First-principles data

compound & space group & system & functional & remark & conduction-band effective mass [mₑ] \\
\hline
Ti2SiO6 & C2 & uniaxially strained by -2% along [001] & AM05 & doubtful & 1.49 \\
AlInO3 & R-3c & in the unit cell of YAlO3 & PBE & - & 0.27 \\